We ran r2SCAN on mode I cleavage on (100) in ZrO₂ (No. 137) (tetragonal polymorph) (remark: this method missed its lab check; may depend on the slab's thickness; leaves out plastic flow and lattice trapping) and found that its Griffith K_Ic for the least tough crack-front direction is 0.73 MPa m^0.5 and its Griffith fracture toughness K_Ic (max. over crack front orientations) is 0.96 MPa m^0.5.
When mode I cleavage on (100) in RhSi (No. 198) (B20-structured) is calculated with r2SCAN (remark: this method missed its lab check; leaves out plastic flow and lattice trapping), the ideal brittle (Griffith) fracture toughness under mode I loading is 0.92 MPa m^0.5.